The etch step O2(g) → 2 O (each on 1 Ti) (O2 breaking its O-O bond) on bare TiN(100) (1.16 nm² cell) was studied in r2SCAN+rVV10, where its O-O interatomic distance at the saddle point, a bond the reaction breaks equals 1.60 Å and its lower bound on the imaginary frequency of the first-order saddle point equals 1113 cm^-1.